DFT results

Task: estimate the DFT (r2SCAN) result for HfAl3Si [Cmcm].
Answer: volume 16.6 Å³ per atom

Task: estimate the r²SCAN+rVV10 result for Co2Al2S5 [P-3m1, #164].
Answer: density 3.32 g/cm³, energy above competing phases 105 meV/atom and cohesive energy 4.48 eV/atom